Simulation summary

MoNi₂ (001) surface (space group Cmcm, orthorhombic), 8.3 Å film / SevenNet-0 (machine-learned potential) / surface energy per unit area: 2.05 J/m^2
MnCr₂GeSe₆ (space group R3, rhombohedral), neutral Xe interstitial defect (Xeᵢ), 30-atom cell / r²SCAN+rVV10 / density of states within about 0.4 eV of the Fermi energy: 0.316 states/eV per atom / degree of spin polarisation around E_F: 58.13 % / total magnetization of the cell: 29.37 μ_B / max. atomic spin moment m_s: 4.239 μ_B
V₅MoMn₄ (space group P4/mmm, tetragonal) / DFT-PBEsol / volume: 12.0 A^3/atom
LaZrCu (space group Cmcm) / r²SCAN+SOC / calculated E_gap: 0.00 eV